r2SCAN meta-GGA run on AuRhF5 in C2/c finished: calculated E_g = 0.6 eV
r2SCAN meta-GGA run on BaInGa3 in I4mm finished: G = 26.1 GPa, modulus of elasticity = 66.4 GPa, Poisson's coefficient ν = 0.27, mass density = 6.26 g/cm3, bulk modulus of elasticity = 48.6 GPa, universal elastic anisotropy index = 0.51
r²SCAN+rVV10 run on Ca3In2Br8 in C2/m finished: density of states effective mass for electrons = 0.69 m_e, 300 K effective density of conduction-band states N_C = 1.5e+19 per cm³, CB1–CB2 separation = 0.18 eV, effective hole mass = 1.9 m_e, density of states effective mass of holes = 3.9 m_e, valence band effective density of states N_v at 300 K = 2e+20 per cm³
r²SCAN+rVV10 shifted to the HSE06 gap run on RbCmSe4 in P4/nbm finished: RI (long-wavelength limit) = 2.60, high-frequency dielectric constant = 6.74, real part of the complex refractive index at 589 nm = 2.89, birefringence in the long-wavelength limit = 0.528, birefringence Δn at 589 nm = 0.757, photon energy at which the direct absorption coefficient reaches 1 μm⁻¹ = 2.36 eV
r2SCAN meta-GGA run on Y5CuGa4 in P4/mmm finished: Y–Cu nearest-neighbor distance = 3.02 angstrom, Y–Ga nearest-neighbor distance = 3.08 angstrom
r²SCAN+U run on PbCrO(BO3) in Pnma finished: size of the spin moment per chromium atom with spin-orbit interaction included = 2.40 μB
r²SCAN+rVV10 shifted to the HSE06 gap run on CsRb3K2As2 in P3m1 finished: refractive index for 589 nm light polarised normal to the c axis = 2.46, refractive index along the c axis at 589 nm = 3.53
r²SCAN+rVV10 run on ordered AuI0.25Cl0.75 in Cmm2 finished: formation energy = -0.2 eV atom⁻¹
r2SCAN meta-GGA run on SrCaZn4 in Imm2 finished: ħω_p (intraband, unscreened) = 4.11 eV, lowest of the three principal unscreened plasma energies = 3.73 eV, lowest plasmon frequency = 10.97 eV, localised surface plasmon Q factor (−ε_1/ε_2) for 633 nm light = 0.35, solar absorptance of an opaque sample = 34 %, fraction of daylight transmitted by a 10-nm-thick film = 25 %
r2SCAN meta-GGA run on Mg2AgAuGa in P21/m finished: L* = 84, color coordinate a* = 3, CIE b* = -1, CIELAB chroma C* = 3
r²SCAN+rVV10 run on Sr2Au2Bi3 in C2/m finished: bulk modulus B_0 = 55 GPa
r2SCAN meta-GGA run on TiPd6Zn5 in P2/m finished: ρλ figure of merit along the worst transport axis = 30.0 ×10⁻¹⁶ Ω m²
r²SCAN+rVV10 shifted to the HSE06 gap run on K4La3NpTe8 in R-3m finished: calculated blueshift of the absorption onset from the bandgap = 0.18 eV, photon energy at which the direct absorption coefficient reaches 10 μm⁻¹ = 2.73 eV, direct-transition absorption coefficient α(589 nm) = 1.9 per μm, ideal solar conversion efficiency of a 0.5 micron thick PV cell without phonon-assisted absorption = 22.5 %
r2SCAN meta-GGA run on PdPt4Au4 in I4/mmm finished: average Bader charge of Pd = 0.12 e, average Bader charge of Pt = -0.04 e, average Bader charge of Au = 0.01 e
r2SCAN meta-GGA run on Ca5V3O12(O2) in P63/m finished: mean Bader basin volume V_Bader of Ca = 12.1 Å^3, mean Bader basin volume V_Bader of V = 7.4 Å^3, mean Bader basin volume V_Bader of O = 14.9 Å^3
r2SCAN meta-GGA run on BaSr2(PO4)2 in R-3m finished: distance to the convex hull = 13 meV atom⁻¹, atomisation energy per atom = 5.85 eV atom⁻¹, mass density = 4.81 g/cm3
r²SCAN+SOC run on CsAgO2 in Cmcm finished: spin-orbit-induced spin splitting in the valence band = 0.00 meV, valence-band spin-splitting coefficient α = 0.00 eV Å, conduction-band spin splitting = 0.00 meV, conduction-band spin-splitting constant α = 0.00 eV Å
r2SCAN meta-GGA run on AcH2F in P63/mmc finished: formation energy = -1.9 eV atom⁻¹
r2SCAN meta-GGA run on AgPd(SO4)2 in P-1 finished: electron effective mass = 11.00 m_e
r²SCAN+rVV10 run on TlSbTe2 in R-3m finished: G = 21.7 GPa, modulus of elasticity = 54.2 GPa, Poisson's coefficient ν = 0.25, mass density = 7.25 g/cm3, bulk modulus of elasticity = 35.3 GPa, universal elastic anisotropy index = 2.8; vs measured: density = 7.26 g/cm³
r2SCAN meta-GGA run on InCrSeF2 in P4/mmm finished: density of states at the Fermi level = 0.29 per eV per atom
r2SCAN meta-GGA run on Sc8Co2In in Imm2 finished: magnitude of e²qQ/h at the In site = 124 MHz, highest In NQR frequency = 19.7 MHz
r²SCAN shifted to the HSE06 gap run on ordered Cs0.25Rb0.5K0.25Au in R-3m finished: RI (long-wavelength limit) = 2.56, high-frequency dielectric constant = 6.53, real part of the complex refractive index at 589 nm = 3.34, birefringence in the long-wavelength limit = 0.007, birefringence Δn at 589 nm = 0.017, photon energy at which the direct absorption coefficient reaches 1 μm⁻¹ = 1.74 eV
r2SCAN meta-GGA run on C3H5ClN4O4 in P21/c finished: r2SCAN-calculated gap in the absence of spin-orbit effects = 2.12 eV
r²SCAN+rVV10 run on C12H28N6NiS2 in P-1 finished: K/G = 2.13, longitudinal wave velocity = 3.58 km s⁻¹, shear-wave speed c_s = 1.93 km s⁻¹, average sound velocity = 2.15 km s⁻¹, θ_Debye = 314 K, κ_L,min = 0.99 W/mK
r²SCAN+rVV10 run on CsRbLiI3 in Cmcm finished: density of states effective mass for electrons = 0.34 m_e, 300 K effective density of conduction-band states N_C = 4.9e+18 per cm³, CB1–CB2 separation = 0.23 eV, effective hole mass = 1.2 m_e, density of states effective mass of holes = 4.1 m_e, valence band effective density of states N_v at 300 K = 2.1e+20 per cm³
r²SCAN+rVV10 run on SrZnBi2 in Pnma finished: σ_abs/V for a small spherical nanoparticle in water at λ = 400–700 nm = 10 μm²/μm³, σ_abs/V for a small spherical nanoparticle in water at λ = 700–1350 nm = 5.4 μm²/μm³
r2SCAN meta-GGA run on Sr2MgPt3Ge4 in P-4m2 finished: average Bader charge of Sr = 1.41 e, average Bader charge of Mg = 1.55 e, average Bader charge of Pt = -1.25 e, average Bader charge of Ge = -0.16 e
r2SCAN meta-GGA run on Ta2Nb5W in I4/mmm finished: ε_1 at 633 nm = -0.73, optical dielectric constant (imaginary part, 633 nm) = 18
r2SCAN meta-GGA run on Rb3Cd2PdF9 in P-3m1 finished: density of states effective mass for electrons = 7.1 m_e, 300 K effective density of conduction-band states N_C = 4.7e+20 per cm³, gap to the next-higher conduction band in the same spin channel = 0.09 eV, effective hole mass = 1.7 m_e, density of states effective mass of holes = 3.1 m_e, valence band effective density of states N_v at 300 K = 1.4e+20 per cm³
r²SCAN+U run on Ce(OH)2F in P21/m finished: density of states effective mass for electrons = 43 m_e, 300 K effective density of conduction-band states N_C = 7e+21 per cm³, gap to the next-higher conduction band in the same spin channel = 0.00 eV, energy offset ΔE to the next same-spin valence band = 0.00 eV
GW (G0W0@r²SCAN) run on Cu2InBSe4 in I-4 finished: QP weight at the VBM = 0.71, Z factor at the conduction band edge = 0.78